Calculations on tetragonal Sr2Ir4InSb3 in P-4m2, no. 115 with HSE yield a density of states within about 0.4 eV of the Fermi energy of 0.415 states/eV per atom.
With rev-vdW-DF2, we obtain for As substituting for S in Pt2SSeTe2 in P-3m1 (1 in 6) a density of states within about 0.4 eV of the Fermi energy of 0.382 states/eV per atom.
With EV93, we obtain for orthorhombic Au5Ag4In2 in Pbam, no. 55 a density of states within about 0.4 eV of the Fermi energy of 0.286 states/eV per atom.
With r²SCAN, we obtain for Cd on the Al site (site 2 of 7) in triclinic MoAl4 in P1, no. 1 (on 1 of 24 sublattice sites) a density of states within about 0.4 eV of the Fermi energy of 0.378 states/eV per atom.
Calculations on Al substituting for Ni in NbNiB2 in Pnma (25% Al) with DFT-LDA yield a density of states within about 0.4 eV of the Fermi energy of 0.311 states/eV per atom.
With v2-sregTM, we obtain for Zr on the Y site (next to 2 C and 1 N) in rhombohedral Y8C3NSe4 in R-3m, no. 166 (dopant: Zr, 12.5%) a density of states within about 0.4 eV of the Fermi energy of 0.259 states/eV per atom.
With DFT-LDA, we obtain for monoclinic Sc4Au3In in C2/m, no. 12 a density of states within about 0.4 eV of the Fermi energy of 0.904 states/eV per atom.
Calculations on a neutral native Sr interstitial in monoclinic Sr3MgAg8 in Cm, no. 8 (periodic cell with 36 atoms) with HSE (remark: doubtful: a label or description may not fit the structure that was computed) yield a density of states within about 0.4 eV of the Fermi energy of 0.418 states/eV per atom.
With GGA-PBEsol, we obtain for Co4Cu in P-6m2 a density of states within about 0.4 eV of the Fermi energy of 0.950 states/eV per atom, a spin polarisation in the vicinity of the Fermi level of -48.55 %, a GH of 93.03 GPa, a Hill-averaged Young's modulus of 245.1 GPa, a C11 of 365.5 GPa and a C12 of 200.3 GPa.
Calculations on a neutral vanadium-site vacancy in trigonal Ta2Nb3VC3 in P3m1, no. 156 (periodic cell with 36 atoms) with HSE yield a density of states within about 0.4 eV of the Fermi energy of 0.290 states/eV per atom.
With r²SCAN, we obtain for a neutral Ga-on-Pt antisite defect in rhombohedral Ba2Pt6GaGe in R-3m, no. 166 (periodic cell with 30 atoms) a density of states within about 0.4 eV of the Fermi energy of 0.381 states/eV per atom.
With SCAN, we obtain for a neutral B interstitial in Ta5Al3 in Fmmm (32-atom cell) a density of states within about 0.4 eV of the Fermi energy of 0.474 states/eV per atom.